{"formula": "diamond cubic silicon", "sg": "Fd-3m", "case": "tantalum interstitial, charge +1, spin 1, about C3v symmetry, nucleus: Si with 4 Si at 2.34 to 2.35 Å, 4.54 Å from the atom with the most spin, mean of 6 alike", "xc": "r²SCAN on HSE06 geometries", "remark": "the ground state is unsure; sensitive to the k-mesh", "spin density integrated over the atom's Voronoi cell [electrons]": 0.005}